At the HSE06 level, Pb2Sn2Se2STe in Amm2 (remark: doubtful: it includes the strain energy of another functional's geometry) shows a formation energy referenced to the Amm2 phases of Pb2Sn2S3Te and Pb2Sn2Se3Te of 5.824 meV per atom.
At the LDA+SOC level, ordered PbSnSe0.5STe0.5 in Amm2 (remark: doubtful: it includes the strain energy of another functional's geometry) shows a formation energy referenced to the Amm2 phases of Pb2Sn2S3Te and Pb2Sn2Se3Te of 5.006 meV per atom.